Crystal & Symmetry & System & Functional & Result \\
\hline
hexagonal FK$_{2}$PZn & P6$_{3}$/mmc & - & r2SCAN+rVV10 & calculated Kane energy of the transition across the least direct gap 2.79 eV \\
monoclinic Rb$_{2}$Y$_{2}$W$_{3}$O$_{13}$ (rubidium yttrium tungsten oxide) & C2/c & gap: HSE06, wavelength: 589, thickness: 500 & DFT-r2SCAN & calculated Kane energy of the transition across the least direct gap 0.01 eV \\
cubic BrMoSe & F$\bar{4}$3m & - & DFT-r2SCAN & calculated Kane energy of the transition across the least direct gap 0.00 eV \\
K4HfTe4 & Pnma & - & r2SCAN+rVV10 & calculated Kane energy of the transition across the least direct gap 0.22 eV \\
monoclinic F$_{4}$S$_{3}$Sb$_{2}$Si & C2 & - & r2SCAN+rVV10 & calculated Kane energy of the transition across the least direct gap 0.36 eV \\
orthorhombic YCuS$_{2}$ (yttrium copper sulfide) & Pnma & - & DFT-r2SCAN & calculated Kane energy of the transition across the least direct gap 0.00 eV \\
monoclinic SnWO$_{4}$ (tin tungsten oxide) & P2$_{1}$/c & gap: G0W0, wavelength: 589, thickness: 500 & DFT-r2SCAN & calculated Kane energy of the transition across the least direct gap 0.21 eV \\
rhombohedral ordered In$_{0.5}$Ga$_{0.5}$S & R3m & - & DFT-r2SCAN & calculated Kane energy of the transition across the least direct gap 2.36 eV; calculated height of the onset of absorption above the band gap 0.48 eV \\
orthorhombic K$_{2}$SnO$_{3}$ (potassium tin oxide) & Pnma & gap: HSE06, wavelength: 589, thickness: 500 & DFT-r2SCAN & calculated Kane energy of the transition across the least direct gap 0.64 eV \\
rhombohedral LiSr$_{2}$ReO$_{6}$ (lithium strontium rhenium oxide) & R$\bar{3}$ & - & DFT-r2SCAN & calculated Kane energy of the transition across the least direct gap 0.00 eV \\
orthorhombic SnO (tin oxide) & Pca2$_{1}$ & - & DFT-r2SCAN & calculated Kane energy of the transition across the least direct gap 0.77 eV; calculated height of the onset of absorption above the band gap 0.54 eV \\
hexagonal KSnSb (potassium tin antimonide) & P6$_{3}$mc & - & r2SCAN+rVV10 & calculated Kane energy of the transition across the least direct gap 1.64 eV \\
monoclinic O$_{2}$S$_{3}$Sb$_{2}$Sr$_{2}$ & C2/c & - & r2SCAN+rVV10 & calculated Kane energy of the transition across the least direct gap 0.58 eV \\
orthorhombic BCCa$_{2}$F$_{3}$ & Cmce & - & r2SCAN+rVV10 & calculated Kane energy of the transition across the least direct gap 2.91 eV \\
tetragonal B$_{2}$BeCaO$_{5}$ & I$\bar{4}$ & gap: HSE06, wavelength: 589, thickness: 500 & DFT-r2SCAN & calculated Kane energy of the transition across the least direct gap 0.33 eV \\
LiIn3Br6 & Fm-3m & - & r2SCAN+rVV10 & calculated Kane energy of the transition across the least direct gap 0.00 eV \\
rhombohedral TlBiSe$_{2}$ (thallium bismuth selenide) & R$\bar{3}$m & gap: HSE06, wavelength: 589, thickness: 500 & DFT-r2SCAN & calculated Kane energy of the transition across the least direct gap 0.87 eV \\
CsSbF6 & R-3 & gap: HSE06, wavelength: 589, thickness: 500 & DFT-r2SCAN & calculated Kane energy of the transition across the least direct gap 0.00 eV \\
monoclinic LiS$_{2}$Sb & Cc & - & r2SCAN+rVV10 & calculated Kane energy of the transition across the least direct gap 1.20 eV; calculated height of the onset of absorption above the band gap 0.04 eV \\
tetragonal LiSrN (lithium strontium nitride) & P4$_{2}$/mmc & - & DFT-r2SCAN & calculated Kane energy of the transition across the least direct gap 0.19 eV; calculated height of the onset of absorption above the band gap 0.92 eV \\
rhombohedral SrHgTi$_{2}$O$_{6}$ (strontium mercury titanium oxide) & R3 & - & DFT-r2SCAN & calculated Kane energy of the transition across the least direct gap 0.22 eV \\
orthorhombic Hf$_{2}$N$_{3}$O$_{2}$Ta & Cmcm & - & DFT-r2SCAN & calculated Kane energy of the transition across the least direct gap 1.44 eV \\
tetragonal K$_{2}$PdCl$_{4}$ (potassium palladium chloride) & P4/mmm & - & r2SCAN+rVV10 & calculated Kane energy of the transition across the least direct gap 0.00 eV \\
hexagonal LiMnP$_{2}$ (lithium manganese phosphide) & P6$_{3}$/mmc & gap: G0W0, wavelength: 1064, thickness: 500 & DFT-r2SCAN & calculated Kane energy of the transition across the least direct gap 0.43 eV \\
Hg3TiMoO2F8 & P1 & - & DFT-r2SCAN & calculated Kane energy of the transition across the least direct gap 1.44 eV \\
Li2TiS3 & Fddd & gap: G0W0, wavelength: 589, thickness: 500 & r2SCAN+rVV10 & calculated Kane energy of the transition across the least direct gap 0.00 eV \\
Ba2InSbO6 & Fm-3m & - & DFT-r2SCAN & calculated Kane energy of the transition across the least direct gap 0.00 eV \\
tetragonal Cs$_{2}$Sn$_{2}$O$_{3}$ (cesium tin oxide) & I4/mmm & gap: G0W0, wavelength: 589, thickness: 500 & r2SCAN+rVV10 & calculated Kane energy of the transition across the least direct gap 4.08 eV \\
NaSbTe2 & Cc & - & r2SCAN+rVV10 & calculated Kane energy of the transition across the least direct gap 2.41 eV; calculated height of the onset of absorption above the band gap 0.16 eV \\
chalcopyrite As$_{2}$SnZn & I$\bar{4}$2d & - & r2SCAN+rVV10 & calculated Kane energy of the transition across the least direct gap 14.51 eV \\
tetragonal AgAlO$_{2}$ (silver aluminum oxide) & I$\bar{4}$2d & gap: HSE06, wavelength: 532, thickness: 500 & DFT-r2SCAN & calculated Kane energy of the transition across the least direct gap 0.25 eV \\
hexagonal LiBaP (lithium barium phosphide) & P$\bar{6}$m2 & - & DFT-r2SCAN & calculated Kane energy of the transition across the least direct gap 2.95 eV \\